DFT results

In2Si25C27 (#44), two solute atoms near each other / GGA-PBEsol / minimum distance between the two indium atoms 3.078 angstrom